Calculated properties

* ScGa3Al3Sb7 (R3m): DFT-r2SCAN ρ_calc 4.674 g cm⁻³, mean nearest-neighbor separation 2.680 Å, a-axis lattice constant 4.377 Å, c 76.29 Å, average nearest-neighbor distance at the 4-coordinate Sc site 2.832 Å
* hexagonal WHfS4 (P-6m2, no. 187): rev-vdW-DF2 ρ_calc 6.881 g cm⁻³, mean nearest-neighbor separation 2.484 Å, a-axis lattice constant 3.336 Å, c 12.28 Å, average nearest-neighbor distance at the 6-coordinate Hf site 2.514 Å
* monoclinic Zr3PdNi3Bi4 (Pm, no. 6): DFT-r2SCAN ρ_calc 10.06 g cm⁻³, mean nearest-neighbor separation 2.675 Å, a-axis lattice constant 7.060 Å, b lattice parameter 4.306 Å, c 7.564 Å, β angle of the conventional unit cell 92.47 degrees
* monoclinic SnH7N3O3 (P21/c, no. 14): HSE06+D3 ρ_calc 2.316 g cm⁻³, mean nearest-neighbor separation 1.273 Å, a-axis lattice constant 4.501 Å, b lattice parameter 12.45 Å, c 11.07 Å, β angle of the conventional unit cell 93.94 degrees